Simulation summary

Ni2CrMoO8 (Amm2) by r2SCAN with the gap of HSE06, with independent particles → optical constant k of the film at 193 nm 1.22, index of refraction of the film at 193 nm 2.21
hexagonal Hf-Ir-Al compound Hf$_{2}$IrAl$_{3}$ (No. 194) by r2SCAN, with independent particles → optical constant k of the film at 193 nm 2.16, index of refraction of the film at 193 nm 2.07, film thickness required to reach an optical density of 3 at 193 nm 49 nm
monoclinic Ca$_{3}$Pd$_{2}$O$_{6}$ (calcium palladium oxide) (No. 15) by r2SCAN with the gap of HSE06, with independent particles → optical constant k of the film at 193 nm 1.06, index of refraction of the film at 193 nm 2.26
tetragonal Ti-Zn-Sn compound TiZn$_{2}$Sn (No. 123) by r2SCAN, with independent particles → optical constant k of the film at 193 nm 2.84, index of refraction of the film at 193 nm 0.90, film thickness required to reach an optical density of 3 at 193 nm 39 nm
tetragonal SrThOs$_{2}$Ir$_{2}$Si$_{4}$ (No. 115) by r2SCAN, with independent particles → optical constant k of the film at 193 nm 2.04, index of refraction of the film at 193 nm 1.95, film thickness required to reach an optical density of 3 at 193 nm 52 nm
BaIr2Si2 (P21/c) by r2SCAN, with independent particles → optical constant k of the film at 193 nm 1.66, index of refraction of the film at 193 nm 1.94, film thickness required to reach an optical density of 3 at 193 nm 64 nm
monoclinic Sr$_{2}$CaSbO$_{6}$ (No. 14) by r2SCAN, with independent particles → optical constant k of the film at 193 nm 0.40, index of refraction of the film at 193 nm 2.17
SrNb2N4 (P21/c) by r2SCAN with the gap of HSE06, with independent particles → optical constant k of the film at 193 nm 1.35, index of refraction of the film at 193 nm 2.17
Al4Ti3SnTa2Nb2O24 (Pm) by r2SCAN with the gap of HSE06, with independent particles → optical constant k of the film at 193 nm 1.15, index of refraction of the film at 193 nm 2.23
tetragonal Hf-Ru-Ir-Ga compound HfRu$_{2}$Ir$_{2}$Ga$_{3}$ (No. 122) by r2SCAN+rVV10, with independent particles → optical constant k of the film at 193 nm 2.30, index of refraction of the film at 193 nm 2.33, film thickness required to reach an optical density of 3 at 193 nm 45 nm
tetragonal Ta$_{2}$Nb$_{8}$O$_{7}$ (tantalum niobium oxide) (No. 123) by r2SCAN, with independent particles → optical constant k of the film at 193 nm 2.07, index of refraction of the film at 193 nm 1.52, film thickness required to reach an optical density of 3 at 193 nm 52 nm
rhombohedral SrHfS$_{3}$ (strontium hafnium sulfide) (No. 148) by r2SCAN with the gap of HSE06, with independent particles → optical constant k of the film at 193 nm 1.17, index of refraction of the film at 193 nm 2.36
PdCl2 (P21/c) by r2SCAN with the gap of HSE06, with independent particles → optical constant k of the film at 193 nm 1.05, index of refraction of the film at 193 nm 1.82
orthorhombic Ni$_{2}$Nb$_{3}$SbO$_{12}$ (No. 35) by r2SCAN+U with the gap of HSE06, with independent particles → optical constant k of the film at 193 nm 1.31, index of refraction of the film at 193 nm 2.10
monoclinic Hg$_{3}$As$_{4}$O$_{8}$ (No. 14) by r2SCAN+rVV10 with the gap of HSE06, with independent particles → optical constant k of the film at 193 nm 1.09, index of refraction of the film at 193 nm 2.14
Na2BaS2 (P-3m1) by r2SCAN with the gap of HSE06, with independent particles → optical constant k of the film at 193 nm 1.10, index of refraction of the film at 193 nm 2.12
tetragonal In$_{4}$GaN$_{5}$ (indium gallium nitride) (No. 136) by r2SCAN+rVV10 with the gap of HSE06, with independent particles → optical constant k of the film at 193 nm 1.15, index of refraction of the film at 193 nm 2.21
rhombohedral AgNbO$_{3}$ (silver niobium oxide) (No. 148) by r2SCAN with the gap of HSE06, with independent particles → optical constant k of the film at 193 nm 0.94, index of refraction of the film at 193 nm 2.30
tetragonal Ta$_{6}$Nb$_{4}$O$_{7}$ (tantalum niobium oxide) (No. 123) by r2SCAN, with independent particles → optical constant k of the film at 193 nm 1.97, index of refraction of the film at 193 nm 1.59, film thickness required to reach an optical density of 3 at 193 nm 55 nm
RuPt5 (P4/mmm) by r2SCAN, with independent particles → optical constant k of the film at 193 nm 1.42, index of refraction of the film at 193 nm 1.17
DyTm3Hg4 (Im-3m) by r2SCAN, with independent particles → optical constant k of the film at 193 nm 1.97, index of refraction of the film at 193 nm 1.34, film thickness required to reach an optical density of 3 at 193 nm 56 nm
orthorhombic Ca$_{3}$Al$_{6}$N$_{8}$ (calcium aluminum nitride) (No. 55) by r2SCAN with the gap of HSE06, with independent particles → optical constant k of the film at 193 nm 0.88, index of refraction of the film at 193 nm 2.62
cubic Ru-Pt-In compound RuPtIn$_{2}$ (No. 225) by r2SCAN+rVV10, with independent particles → optical constant k of the film at 193 nm 2.38, index of refraction of the film at 193 nm 1.86, film thickness required to reach an optical density of 3 at 193 nm 45 nm
orthorhombic NiSc$_{4}$N$_{4}$H (No. 71) by r2SCAN, with independent particles → optical constant k of the film at 193 nm 1.60, index of refraction of the film at 193 nm 2.24
tetragonal CaDy$_{3}$Ni$_{6}$P$_{6}$O$_{2}$ (No. 99) by r2SCAN, with independent particles → optical constant k of the film at 193 nm 1.48, index of refraction of the film at 193 nm 1.95
orthorhombic Co-Ru compound CoRu (No. 51) by r2SCAN, with independent particles → optical constant k of the film at 193 nm 2.22, index of refraction of the film at 193 nm 0.92
monoclinic NaSrCaGeN$_{3}$ (No. 12) by r2SCAN with the gap of HSE06, with independent particles → optical constant k of the film at 193 nm 1.17, index of refraction of the film at 193 nm 2.22
orthorhombic AgFe$_{2}$Se$_{3}$ (silver iron selenide) (No. 62) by r2SCAN with the gap of HSE06, with independent particles → optical constant k of the film at 193 nm 1.04, index of refraction of the film at 193 nm 2.13
rhombohedral Hg$_{2}$Ta$_{3}$Se$_{6}$ (mercury tantalum selenide) (No. 160) by r2SCAN+rVV10, with independent particles → optical constant k of the film at 193 nm 2.02, index of refraction of the film at 193 nm 1.82, film thickness required to reach an optical density of 3 at 193 nm 53 nm
Nb4C3Cl2 (P-3m1) by r2SCAN+D4, with independent particles → optical constant k of the film at 193 nm 1.85, index of refraction of the film at 193 nm 2.40
MAB phase Mo2AlB2 (Cmmm) by r2SCAN+rVV10, with independent particles → optical constant k of the film at 193 nm 2.13, index of refraction of the film at 193 nm 2.50, film thickness required to reach an optical density of 3 at 193 nm 48 nm
SiN2 (Pa-3) by r2SCAN with the gap of HSE06, with independent particles → optical constant k of the film at 193 nm 0.00, index of refraction of the film at 193 nm 2.58